{"compound": "PdCuAuZn", "space_group": "P4/nmm, tetragonal", "method": "r²SCAN", "calculated band-gap energy [eV]": 0.00}